Q: What does DD-r2SCAN give for W on Hf's site next to a vacancy of Hf in monoclinic HfO2 (P21/c) (net spin 1 μB at charge +1 and 0 μB at charge 0, in a metastable form at charge 0) (remark: one charge is never the lowest (negative U); the host also self-traps holes; such barriers missed their lab check, and real ones can be far lower)?
A: The Marcus hole-capture barrier, q = 0 is 0.05 eV.

Task: estimate the HSE06 result for F on the As site (F_As) in zincblende gallium(III) arsenide (N↑ − N↓ equivalent to 1 μB at q = +1 and 0 μB at q = 0) (remark: one charge is never the lowest (negative U); it has rearranged away from the named sites; one vibration describes it poorly; from an extrapolated curve; such barriers missed their lab check, and real ones can be far lower).
Answer: Marcus barrier for conduction-band electron capture by the +1 charge state 0.02 eV and Marcus hole-capture barrier, q = 0 0.08 eV

Task: estimate the DD-r2SCAN result for Ca on Al's site next to a vacancy of N in wurtzite AlN (P63mc) (net spin 1 μB at charge +1 and 0 μB at charge 0) (remark: such barriers missed their lab check, and real ones can be far lower).
Answer: Marcus barrier for conduction-band electron capture by the +1 charge state 1.76 eV and Marcus hole-capture barrier, q = 0 0.21 eV

Task: estimate the DD-r2SCAN result for interstitial H in zinc-blende GaP (F-43m) (net spin 1 μB at charge 0 and 0 μB at charge -1, in a metastable form at charge 0) (remark: one charge is never the lowest (negative U); such barriers missed their lab check, and real ones can be far lower).
Answer: Marcus hole-capture barrier, q = -1 0.04 eV

Task: estimate the HSE06 result for vanadium on the Hf site in hafnon (hafnium orthosilicate) (N↑ − N↓ equivalent to 1 μB at q = 0 and 2 μB at q = -1) (remark: the carrier changes its orbital on the way; such barriers missed their lab check, and real ones can be far lower).
Answer: Marcus barrier for conduction-band electron capture by the 0 charge state 2.50 eV and Marcus hole-capture barrier, q = -1 0.35 eV

Q: What does r²SCAN give for the C–Au complex (C_i–Au_Si) in silicon-I (N↑ − N↓ equivalent to 1 μB at q = 0 and 0 μB at q = -1) (remark: the spin is unsure; the same atoms are lower as another defect; may be a broken-symmetry spin state; such barriers missed their lab check, and real ones can be far lower)?
A: The Marcus barrier for conduction-band electron capture by the 0 charge state is 0.39 eV.

Q: What does DD-r2SCAN give for Fe on the Y site (Fe_Y) in cubic yttrium(III) oxide (No. 206) (Y site with O coordination number 6 and average bond distance 2.28 Å, supercell moment 4 μB for charge +1, 5 μB for charge 0) (remark: the host also self-traps holes; such barriers missed their lab check, and real ones can be far lower)?
A: The Marcus hole-capture barrier, q = 0 is 0.00 eV.

Task: estimate the HISS result for the C–Al complex (C_Si–Al_Si) in β-silicon nitride (No. 176) (total spin moment of 1 μB in the 0 charge state and 0 μB in the -1 charge state, with a metastable structure in the -1 charge state) (remark: such barriers missed their lab check, and real ones can be far lower).
Answer: Marcus hole-capture barrier, q = -1 0.35 eV

Task: estimate the HSE06 result for the vacancy–In complex (V_Ga–In_Ga) in wurtzite gallium(III) nitride (total spin moment of 2 μB in the -1 charge state and 1 μB in the -2 charge state, with a metastable structure in the -2 charge state) (remark: the carrier changes its orbital on the way; such barriers missed their lab check, and real ones can be far lower).
Answer: Marcus barrier for conduction-band electron capture by the -1 charge state 0.29 eV and Marcus hole-capture barrier, q = -2 0.79 eV

Task: estimate the HISS result for the H–Si complex (H_i–Si_Ge) in diamond-cubic germanium (N↑ − N↓ equivalent to 0 μB at q = +1 and 1 μB at q = 0) (remark: one charge is never the lowest (negative U); such barriers missed their lab check, and real ones can be far lower).
Answer: Marcus barrier for conduction-band electron capture by the +1 charge state 0.05 eV and Marcus hole-capture barrier, q = 0 2.07 eV

Task: estimate the r²SCAN result for the C interstitial (C_i) in monoclinic zirconium oxide (No. 14) (total spin moment of 0 μB in the +4 charge state and 1 μB in the +3 charge state, with a metastable structure in the +4 charge state) (remark: one charge is never the lowest (negative U); such barriers missed their lab check, and real ones can be far lower).
Answer: Marcus barrier for conduction-band electron capture by the +4 charge state 0.01 eV

Task: estimate the r²SCAN result for Ni on La's site in hexagonal La2O3 (P-3m1) (net spin 2 μB at charge -1 and 1 μB at charge -2, in a metastable form at charge -2) (remark: it has rearranged away from the named sites; one vibration describes it poorly; the carrier changes its orbital on the way; such barriers missed their lab check, and real ones can be far lower).
Answer: Marcus barrier for conduction-band electron capture by the -1 charge state 0.00 eV

Q: What does DD-r2SCAN give for Ru on the Cd site (Ru_Cd) in cubic cadmium telluride (total spin moment of 3 μB in the +1 charge state and 4 μB in the 0 charge state, with a metastable structure in the +1 charge state) (remark: a lower electronic state was found; from an extrapolated curve; such barriers missed their lab check, and real ones can be far lower)?
A: The Marcus barrier for conduction-band electron capture by the +1 charge state is 1.93 eV, the hole capture barrier E_b (classical, CCD, initial charge state q = 0) is 0.00 eV and the Marcus hole-capture barrier, q = 0 is 0.00 eV.

Task: estimate the HISS result for Al on the As site (Al_As) in zincblende aluminum arsenide (N↑ − N↓ equivalent to 3 μB at q = +1 and 2 μB at q = 0) (remark: the carrier changes its orbital on the way; such barriers missed their lab check, and real ones can be far lower).
Answer: Marcus barrier for conduction-band electron capture by the +1 charge state 0.87 eV, hole capture barrier E_b (classical, CCD, initial charge state q = 0) 0.39 eV and Marcus hole-capture barrier, q = 0 0.26 eV

Q: What does r²SCAN give for the O–C complex (O_i–C_i) in 4H-silicon carbide (No. 186) (N↑ − N↓ equivalent to 1 μB at q = +1 and 0 μB at q = 0) (remark: such barriers missed their lab check, and real ones can be far lower)?
A: The Marcus hole-capture barrier, q = 0 is 0.30 eV.

Task: estimate the DD-r2SCAN result for F on O's site next to a vacancy of Ga in β-Ga2O3 (C2/m) (on the Ga site with 4 O neighbours at a mean 1.84 Å and the O site with 3 Ga neighbours at a mean 1.91 Å, net spin 3 μB at charge +1 and 2 μB at charge 0, in a metastable form at charge +1) (remark: such barriers missed their lab check, and real ones can be far lower).
Answer: Marcus barrier for conduction-band electron capture by the +1 charge state 1.46 eV

Q: What does r²SCAN give for C on the O site (C_O) in c-indium sesquioxide (total spin moment of 1 μB in the +5 charge state and 0 μB in the +4 charge state, with a metastable structure in the +4 charge state) (remark: it has rearranged away from the named sites; one charge is never the lowest (negative U); the same atoms are lower as another defect; an unsure charge correction; from an extrapolated curve; such barriers missed their lab check, and real ones can be far lower)?
A: The Marcus barrier for conduction-band electron capture by the +5 charge state is 0.11 eV.

Task: estimate the DD-r2SCAN result for Li at a substitutional site (Li_C) in diamond (carbon) (N↑ − N↓ equivalent to 2 μB at q = +1 and 3 μB at q = 0) (remark: the spin is unsure; such barriers missed their lab check, and real ones can be far lower).
Answer: Marcus hole-capture barrier, q = 0 0.77 eV

Q: What does HISS give for Na on the Al site (Na_Al) in α-aluminium oxide (N↑ − N↓ equivalent to 1 μB at q = -1 and 0 μB at q = -2) (remark: the carrier changes its orbital on the way; such barriers missed their lab check, and real ones can be far lower)?
A: The Marcus hole-capture barrier, q = -2 is 0.03 eV.

Q: What does DD-r2SCAN give for Co on the Al site (Co_Al) in rhombohedral lanthanum aluminum oxide (No. 167) (total spin moment of 0 μB in the 0 charge state and 1 μB in the -1 charge state, with a metastable structure in the -1 charge state) (remark: a lower electronic state was found; a real capture probably passes through an excited state; such barriers missed their lab check, and real ones can be far lower)?
A: The Marcus barrier for conduction-band electron capture by the 0 charge state is 0.33 eV, the hole capture barrier E_b (classical, CCD, initial charge state q = -1) is 0.86 eV and the Marcus hole-capture barrier, q = -1 is 0.71 eV.

Q: What does r²SCAN give for the vacancy–Al complex (V_In–Al_Zn) in IGZO (InGaZnO4) (No. 10) (cation-ordered structure, In site coordinated by 6 O, average distance 2.19 Å, total magnetic moment 1 μB for q = -1 and 0 μB for q = -2) (remark: from an extrapolated curve; such barriers missed their lab check, and real ones can be far lower)?
A: The Marcus barrier for conduction-band electron capture by the -1 charge state is 0.34 eV, the hole capture barrier E_b (classical, CCD, initial charge state q = -2) is 0.00 eV and the Marcus hole-capture barrier, q = -2 is 0.00 eV.

Task: estimate the HISS result for the H interstitial (H_i) in wurtzite beryllia (No. 186) (total spin moment of 0 μB in the +1 charge state and 1 μB in the 0 charge state, with a metastable structure in the +1 charge state) (remark: one charge is never the lowest (negative U); one vibration describes it poorly; the carrier changes its orbital on the way; such barriers missed their lab check, and real ones can be far lower).
Answer: Marcus barrier for conduction-band electron capture by the +1 charge state 0.00 eV

Task: estimate the HISS result for the Zr–As complex (Zr_Si–As_Si) in quartz (silicon dioxide) (No. 154) (N↑ − N↓ equivalent to 0 μB at q = +1 and 1 μB at q = 0) (remark: one charge is never the lowest (negative U); other motions may carry the capture; one vibration describes it poorly; such barriers missed their lab check, and real ones can be far lower).
Answer: Marcus barrier for conduction-band electron capture by the +1 charge state 0.03 eV

Task: estimate the HISS result for the vacancy–F complex (V_Zn–F_O) in wurtzite zinc(II) oxide (N↑ − N↓ equivalent to 2 μB at q = +1 and 1 μB at q = 0) (remark: such barriers missed their lab check, and real ones can be far lower).
Answer: Marcus barrier for conduction-band electron capture by the +1 charge state 0.60 eV, hole capture barrier E_b (classical, CCD, initial charge state q = 0) 0.00 eV and Marcus hole-capture barrier, q = 0 0.00 eV